Computed values

amorphous In-Ga-Zn oxide (In:Ga:Zn = 1:3:6), Zn atom (bonded to 4 O at 1.94 to 2.05 Å), defect-free, quenched sample 4 by r²SCAN with semicore states (remark: such values missed their lab check; a learned potential made the glass) → ⁶⁷Zn quadrupolar coupling constant C_Q 18.2 MHz